First-principles data

[ωB97X-D3(BJ)] the transition state of the gas-phase ligand exchange Pt(CH3)2(CO)2 + AlH3 → PtH(CH3)(CO)2 + AlH2(CH3), singlet path: length of the breaking Pt–C bond = 2.14 angstrom, bond order (Mayer) of the Pt–C bond undergoing cleavage = 0.74, length of the breaking Al–H bond = 1.64 angstrom, bond order (Mayer) of the Al–H bond undergoing cleavage = 0.81, interatomic distance R(Pt-H) of the incipient bond = 2.20 angstrom, Mayer bond order of the forming Pt-H bond = 0.09
[hybrid DFT (HSE06)] zinc-blende GaAs [F-43m], Cu on Ga's site next to Si on As's site, in its lowest form at each charge (remark: the pair may not be bound): minimum principal component of the elastic dipole tensor, charge state -2, Fermi level at the valence band maximum (positive for expansion) = -6.6 eV, middle eigenvalue of the elastic dipole tensor, charge state -2, EF at the valence band maximum (positive for lattice expansion) = 0.3 eV, maximum eigenvalue of the elastic dipole tensor Pij for q = -2 and EF = E_VBM (positive = expansive) = 0.3 eV